{"compound": "delta-tungsten mononitride", "space_group": "No. 187", "system": "[0001] axis strained uniaxially by +3%", "method": "PBEsol", "electronic DOS in a window of about ±0.2 eV centered on the Fermi energy [states/eV per atom]": 0.526, "average Fermi velocity [10⁵ m/s]": 7.122, "E_strain [meV/atom]": 13.72, "uniaxial stress σ (positive in tension) [GPa]": 15.88}